Cd₄GeS₅ [I4/mmm, no. 139] by DFT-HSE06 → cell volume per atom 20.2 Å³/atom
RbFeSe₂ [C2/c, no. 15] by DFT-HSE06 → cell volume per atom 31.7 Å³/atom